In the lab, InAs (F-43m) shows a bulk modulus of 58 GPa (300 K). Calculations on wurtzite indium arsenide with DFT-PBE yield a bulk modulus of 48 GPa.

Calculations on Ta$_{3}$VC$_{2}$N$_{2}$ (P3m1, #156) with PET-OMAD-S (machine-learned potential) yield a bulk modulus of 295 GPa.

With PET-MAD-S 1.6 (machine-learned potential), we obtain for In$_{3}$GaSb$_{4}$ (R3m, #160) a bulk modulus of 44 GPa.

Experiment gives Au (Fm-3m) a bulk modulus of 167 GPa (fcc, commercial purity). With DFT-PBEsol, we obtain for face-centered cubic gold a bulk modulus of 175 GPa.

Experiment gives unstrained LaNbO4 (C2/c) a bulk modulus of 111 GPa. With MACE-MPA-0 (machine-learned potential), we obtain for lanthanum niobate (LaNbO$_{4}$) (P2/c, #13) (lattice fixed to that of YNbO$_{4}$) a bulk modulus of 204 GPa.

With SevenNet-0 (machine-learned potential), we obtain for PdAl (R$\bar{3}$m, #166) a bulk modulus of 159 GPa.

Calculations on In$_{7}$P$_{6}$As (R3m, #160) with PET-OMat-S (machine-learned potential) yield a bulk modulus of 57 GPa.

Calculations on BaSrZrTiO$_{6}$ (Pmmm, #47) with MACE-MPA-0 (machine-learned potential) yield a bulk modulus of 157 GPa.

As measured, Si (cubic diamond, Fd-3m) has a bulk modulus of 98 GPa (298 K). Calculations on bct Si (I4/mmm) with DFT-PBEsol yield a bulk modulus of 84 GPa.

With MACE-MPA-0 (machine-learned potential), we obtain for Sn$_{4}$Ge$_{9}$Si$_{3}$ (Cm, #8) a bulk modulus of 59 GPa.

With MACE-MPA-0 (machine-learned potential), we obtain for MgCdSn$_{2}$O$_{6}$ (R3, #146) a bulk modulus of 134 GPa.

With MACE-MPA-0 (machine-learned potential), we obtain for Sc$_{2}$InGaO$_{6}$ (P$\bar{6}$m2, #187) a bulk modulus of 162 GPa.

With PET-OMat-S (machine-learned potential), we obtain for MgScAgTl (F$\bar{4}$3m, #216) a bulk modulus of 61 GPa.

With SevenNet-0 (machine-learned potential), we obtain for Ca$_{3}$GeN (Pm$\bar{3}$m, #221) a bulk modulus of 55 GPa.

Calculations on CrTa (Cmmm) with DFT-PBEsol yield a bulk modulus of 232 GPa.

In experiments on Ta (Im-3m), the bulk modulus is 192 GPa (bcc, Vinet fit, Ar pressure medium, high-pressure XRD). Calculations on alpha-tantalum with DFT-r2SCAN yield a bulk modulus of 202 GPa.

Calculations on Cr2WHfN4 (P3m1) with MACE-MPA-0 (machine-learned potential) yield a bulk modulus of 262 GPa.

Calculations on LaY$_{2}$LuO$_{6}$ (P3m1, #156) with SevenNet-0+D3(BJ) (machine-learned potential) yield a bulk modulus of 141 GPa.

With PET-OMat-S (machine-learned potential), we obtain for Co$_{3}$PdSi$_{4}$ (R3, #146) a bulk modulus of 199 GPa.

Calculations on InBNP (P3m1, #156) with DFT-PBE yield a bulk modulus of 125 GPa.

Calculations on cesium magnesium fluoride (CsMgF$_{3}$) (Pm$\bar{3}$m, #221) with DFT (LDA) yield a bulk modulus of 90 GPa.

Calculations on SnSi2C3 (P63mc) with DFT-r2SCAN yield a bulk modulus of 188 GPa.

As measured, VCl2 (P-3m1) has a bulk modulus of 22.5 GPa. With rVV10, we obtain for VCl2 (C2/m) a bulk modulus of 28 GPa.

Calculations on tricopper arsenide (Cu$_{3}$As) (Pm$\bar{3}$m, #221) with DFT-PBE yield a bulk modulus of 122 GPa.